DFT results

Q: What does DFT (HSE06) give for MnIrO4 in I41md (start: HSE06)?
A: The band gap of the HSE06 run from which G0W0 starts is 1.28 eV.